Computed values

We ran RPBE on rescaled r²SCAN geometries on the bound F–vacancy pair, with the vacancy on the Ti site, in cubic RuTi (Pm-3m) (F next to 1 Ru and 4 Ti, one Ru atom moved from its own site to a site of Ti, including the vacancy's formation, F taken from F2 gas, removed Ti referred to the pure element) (remark: not checked against measurements) and found that its solution energy E_sol excluding zero-point energy is 2.33 eV and its solution energy E_sol with r²SCAN ZPE is 2.36 eV.